Calculations on a surface N atom (bonded to 4 Ta, and to Hf of the adsorbate; 0.2 Å above the adsorbate-free surface's top heavy atom) beside intact adsorbed Hf(NMe2)4 on distorted form of the adsorbate-free c-TaN(100) surface (coverage 0.65 per nm²) with RPBE ΔSCF on r²SCAN+rVV10 geometries (remark: its lab check passed, but had no case like this; the thin slab distorts; the surface is metastable, as it has a lower form; the slab is probably too thin, so it may be 0.4 eV off) yield a N 1s BE (vs. EF, one-point calibration to experiment) of 397.79 eV and a N 1s core-level shift with respect to the substrate line of -0.66 eV.